First-principles data

Compound	Symmetry	Case	Theory	Remark	Result
t-phase Hf0.5Zr0.5O2 (P42/nmc) with 6.25% La (cation-site basis) and 1.56% compensating O vacancies (O-site basis)	-	fully relaxed Hf15Zr15La2O63 supercell, one special quasi-random structure	DFT-LDA	not checked against measurements	shortest edge of the pseudocubic cell 5.055 Å; middle edge of the pseudocubic cell 5.061 Å; longest edge of the pseudocubic cell 5.125 Å
zinc-blende GaAs	F-43m	Sb on Ga's site, charge +2	GGA-PBEsol	from a small supercell, whose images affect the defect strongly	distance from Sb to As (the 4 nearest As) 2.62 Å; stretching force constant between Sb and As (the 4 nearest As) 6.0 eV/Å²
4H-SiC	-	native C interstitial, 4H polytype, charge state 0, S = 1, approximately Cs symmetry	r²SCAN on HSE06 geometries	such values missed their lab check; not corrected for spin contamination; values under 150 MHz may be the supercell's	zero-field splitting D (spin-spin part only) 2470 MHz; size of the zero-field splitting E (spin-spin part only) 115 MHz
free-standing (100) slab of tetragonal (P42/nmc) ZrO2 with 8 cation layers	-	indexing cell: 3.6 × 3.6 × 5.2 Å, surface substitution: O → 2 F, count on each face: 1 per 37 Å² cell	PBEsol on r²SCAN+rVV10 geometries	not checked against measurements; it may have no barrier to the lower form; only metastable	surface energy (mean of both faces, relative to the crystal and free HF and H2O at 0 K) 0.30 J/m²; energy relative to the bulk monoclinic (P21/c) phase and free HF and H2O at 0 K 167.1 meV per cation; magnitude of the difference between its faces' vacuum levels 0.00 eV
interstitial O2 molecule in a-InZnO with In:Zn = 1:2	-	next to a void, where at charge 0 it settles as molecular O2 in the triplet state, both O atoms lacking bonds to metal cations	HSE06 (relaxed in HSE06)	a learned potential made the glass; not checked against measurements, and a related check on crystals missed; one site in one model	effective correlation energy U -0.15 eV
SiO2 on biaxially strained Si0.75Ge0.25(110) (in-plane lattice constant of Si)	-	Si dangling bond (backed by three Si, a centre of the Pb family) near the interface, 0.7 Å into the Si0.75Ge0.25 from interface 2, total charge +1, reaction: Si-H + H on an anion → bare Si + H2	r²SCAN	one path at one site in one model; the H2 is bound to the site; only H's modes are counted; the same calculation in HSE06 missed its lab check	zero-point correction to the forward barrier (with hydrogen) -0.131 eV; zero-point correction to the forward barrier (with deuterium) -0.092 eV; zero-point correction to the reverse barrier (with hydrogen) -0.016 eV; zero-point correction to the reverse barrier (with deuterium) -0.011 eV; zero-point correction to the reaction energy (with hydrogen) -0.114 eV; zero-point correction to the reaction energy (with deuterium) -0.081 eV
hydroxylated monoclinic HfO2(-111), with 2.3 terminal OH and 2.3 bridging OH per nm²	-	Zr atom (in Cl3Zr; bonded to 3 Cl, and to 3 O of the surface) of reacted ZrCl4 (split into Cl3Zr (on Hf and O) and Cl (on Hf)), coverage 0.76 per nm²	HSE06 ΔSCF on r²SCAN+rVV10 geometries	its lab check passed, but had no case like this; its calibration, in a metal, may not carry over; other products may be lower; less sure for a transition metal in a compound	core-level Zr 3d5/2 binding energy (from the vacuum level of the adsorbate-free surface, calibrated to one measured line) 187.23 eV
reaction TiCpCl3* + H* → TiCl3* + CpH* on Si-terminated C54-TiSi2(111)	-	-	RPBE//rev-vdW-DF2	this method puts whole depositions too far uphill	reaction energy (each species adsorbed separately) 0.57 eV
amorphous InGaZnO4 (cooled at 270 K/ps)	-	O atom (neighbours Zn at 1.96 Å (which has 4 O), Zn at 1.98 Å (4 O), In at 2.05 Å (4 O); 2.93 Å from the defect) at an O vacancy (charge +2; the missing O was bonded to 1 In and 2 Zn; nearest metals Zn at 1.9 Å, Zn at 2.3 Å, In at 2.4 Å, Zn at 3.3 Å and In at 3.3 Å)	r²SCAN ΔSCF	not checked against measurements; a learned potential made the glass; without the cell's charged background, about 0.2 eV higher per unit of positive charge	core-level O 1s binding-energy shift (relative to its element's mean in the defect-free film) -0.06 eV
amorphous SiO2 with 4.1 OH per nm²	-	reaction O-H* + Si2H6 → O-SiH2(SiH3)* + H2, 1.45 nm² cell, gas at 10 Pa	transition-state theory on rev-vdW-DF2//r²SCAN+rVV10	this method missed its lab check on sticking probabilities; one patch of a glass that a learned potential made; the slab has a lower form	Arrhenius activation energy of the reaction from the adsorbed state (250 °C) 1.38 eV; log10 of the rate constant of the reaction from the adsorbed state in s⁻¹ (250 °C) -2.6; log10 of the reverse rate constant in s⁻¹ (250 °C) -10.5; log10 of the reaction probability per collision (250 °C) -14.1
(2×1)-reconstructed Si(100) surface with each dimer atom capped by a single F	-	etch step Cl2(g) → Cl (on a further Si) + Cl (on a further Si), with the surface's Si-Si parted (the first reaction of Cl2 near the Si-Si back bond of (*Si)SiF3; once the site has reacted with 2 F2), 1.18 nm² supercell	r²SCAN+rVV10	this method missed its lab check on barriers; a lower path may exist; another bond may react more easily	activation barrier (from the adsorbed state) 0.48 eV; transition-state energy (relative to the separated reactants) 0.23 eV; reverse barrier 4.04 eV; overall barrier (largest rise from any state to a later one) 0.48 eV
Sn_Ga-H complex near the a-HfO2/a-InGaZnO4 interface	-	at a depth of 6.2 Å in amorphous InGaZnO4 from interface 1	HSE	one site in one model	net spin moment (charge state +2) 0.00 μB